Compound; Symmetry; Case; Method; Remark; Result
Mg-Pd-In compound Mg4Pd3In; P4/mmm, #123; -; HLE17; -; electronic density of states near the Fermi level (within about 0.2 eV) 0.310 states/eV per atom
Zr3AlC; Pm-3m; -; PBEsol; -; "electronic density of states near the Fermi level (within about 0.2 eV) 0.439 states/eV per atom; Voigt–Reuss–Hill shear modulus 87.67 GPa; isotropic Young's modulus in the Voigt–Reuss–Hill (VRH) scheme 219.1 GPa; elastic stiffness constant C11 300.6 GPa; elastic stiffness constant C12 68.28 GPa; elastic stiffness constant C44 72.54 GPa"
barium cobalt copper nitride Ba2CoCuN; P4/mmm, #123; -; r2SCAN; -; "electronic density of states near the Fermi level (within about 0.2 eV) 0.450 states/eV per atom; Voigt–Reuss–Hill shear modulus 30.23 GPa; isotropic Young's modulus in the Voigt–Reuss–Hill (VRH) scheme 77.88 GPa; elastic stiffness constant C11 104.5 GPa; elastic stiffness constant C12 26.88 GPa; elastic stiffness constant C13 19.34 GPa"
Ni-Cu compound Ni7Cu2; P-62m, #189; -; HSE06; -; "electronic density of states near the Fermi level (within about 0.2 eV) 0.421 states/eV per atom; spin polarisation in the vicinity of the Fermi level -39.57 %; largest on-site spin moment 1.007 μB"
cadmium cobalt fluoride CdCoF5; Immm, #71; -; PBEsol; -; "electronic density of states near the Fermi level (within about 0.2 eV) 0.678 states/eV per atom; largest on-site spin moment 2.975 μB"
Nb-W compound Nb2W5; R-3m, #166; +2% biaxial strain in the (11-20) plane; PBEsol; -; "electronic density of states near the Fermi level (within about 0.2 eV) 0.419 states/eV per atom; strain energy per atom 17.07 meV/atom; average in-plane stress (tensile positive) 8.400 GPa"
B2 IrAl; -; -0.75% uniaxial strain along [001]; OFR2; doubtful: the average over energy may be far from the value at the Fermi level itself, and can even change the other way; electronic density of states near the Fermi level (within about 0.2 eV) 0.324 states/eV per atom
tungsten zirconium selenide WZrSe4; Cmm2, #35; -; HSE06; -; electronic density of states near the Fermi level (within about 0.2 eV) 0.217 states/eV per atom
Rh-Ag-Cu compound RhAg2Cu3; P3m1, #156; -; r2SCAN; -; electronic density of states near the Fermi level (within about 0.2 eV) 0.599 states/eV per atom
V2Ni7; C2/m; on the lattice of Ta2Ni7; PBEsol; -; electronic density of states near the Fermi level (within about 0.2 eV) 1.121 states/eV per atom
epsilon-Cu3Sn; Pmmn, #59; -; PBEsol; -; electronic density of states near the Fermi level (within about 0.2 eV) 0.268 states/eV per atom
Hf4C2TeSe; P-6m2, #187; -; PBEsol; -; "electronic density of states near the Fermi level (within about 0.2 eV) 0.193 states/eV per atom; Voigt–Reuss–Hill shear modulus 115.2 GPa; isotropic Young's modulus in the Voigt–Reuss–Hill (VRH) scheme 280.0 GPa; elastic stiffness constant C11 294.5 GPa; elastic stiffness constant C12 82.51 GPa; elastic stiffness constant C13 102.7 GPa"
Y-Co-In compound Y2Co2In; Immm, #71; -; r2SCAN; -; "electronic density of states near the Fermi level (within about 0.2 eV) 0.746 states/eV per atom; spin polarisation in the vicinity of the Fermi level -45.18 %; largest on-site spin moment 1.538 μB"
tungsten palladium nickel germanide WPd2NiGe2; P-4m2, #115; at 6 GPa; WC; -; electronic density of states near the Fermi level (within about 0.2 eV) 1.000 states/eV per atom
Co-Au-Al compound CoAuAl; F-43m, #216; -; PBEsol+SOC; not the ground state; "electronic density of states near the Fermi level (within about 0.2 eV) 1.750 states/eV per atom; largest on-site spin moment 1.490 μB; largest absolute orbital contribution to an atom's magnetic moment 0.207 μB"
Au-Pd compound AuPd3; Cmmm, #65; at 1.5 GPa; optB88-vdW; -; "electronic density of states near the Fermi level (within about 0.2 eV) 1.513 states/eV per atom; mean Fermi velocity ⟨v_F⟩ 2.600 10⁵ m/s"